compound & system & functional & surface-normal dipole of the simulation cell at the TS minus that of the surface before reaction (positive outwards) [e Å] & Hirshfeld (stockholder) charge of the reacting Ge atom in the transition structure [e] & Hirshfeld (stockholder) charge of the reacting H atom in the transition structure [e] & change in the cell's outward dipole (with the products adsorbed, from the surface before the step) [e Å] \\
\hline
(001)-oriented Si with an otherwise Cl-saturated 2×1 surface reconstruction & reaction Ge2H6(g) → Ge2H5* + H* (dissociative adsorption) at the two atoms of one dimer (bare Si and bare Si), simulation box cross-sectional area: 2.36 nm2 & r2SCAN+rVV10 & 0.52 & 0.26 & -0.07 & 0.17 \\